trigonal Ti2BaRaSe6 (space group P3m1, no. 156) by HSEsol => net magnetization 0.00 Bohr magnetons per atom
trigonal Pb2Cd2Li5 (space group P-3m1, no. 164) by r2SCAN meta-GGA => net magnetization 0.00 Bohr magnetons per atom
La2Au3Al5 (space group Ibam) by DFT (PBEsol) => net magnetization 0.00 Bohr magnetons per atom
rhombohedral BiCl3 (space group R-3, no. 148) by r2SCAN+D4 => net magnetization 0.00 Bohr magnetons per atom
cubic Ru3TaB (space group Pm-3m, no. 221) by r2SCAN meta-GGA => net magnetization 0.00 Bohr magnetons per atom
orthorhombic Th2TlTe6 (space group Immm, no. 71) by r2SCAN+rVV10 => net magnetization 0.00 Bohr magnetons per atom
tetragonal OsCsTeO6 (space group P4122, no. 91) by HSE06+D3 => net magnetization 0.00 Bohr magnetons per atom
monoclinic ZnSrB2O5 (space group C2, no. 5) by r2SCAN meta-GGA => net magnetization 0.00 Bohr magnetons per atom
tetragonal Co4Mn2SbAs (space group P4/mmm, no. 123) by r2SCAN meta-GGA => net magnetization 1.50 Bohr magnetons per atom
tetragonal Co4Fe2B3 (space group I4/mcm, no. 140) by r2SCAN meta-GGA => net magnetization 1.13 Bohr magnetons per atom
NaAlS2 (space group C2/c) by r2SCAN+rVV10 => net magnetization 0.00 Bohr magnetons per atom
tetragonal LuOCl (space group P4/nmm, no. 129) by rev-vdW-DF2 => net magnetization 0.00 Bohr magnetons per atom
triclinic V2Ni7O11 (space group P-1, no. 2) by r2SCAN+U => net magnetization 0.00 Bohr magnetons per atom
orthorhombic Bi3Zn2Na3 (space group Cmcm, no. 63) by r2SCAN+rVV10 => net magnetization 0.00 Bohr magnetons per atom
NaCd2InTe4 (space group I-4) by r2SCAN+rVV10 => net magnetization 0.00 Bohr magnetons per atom
tetragonal UAgF6 (space group P42/m, no. 84) by r2SCAN+U => net magnetization 0.00 Bohr magnetons per atom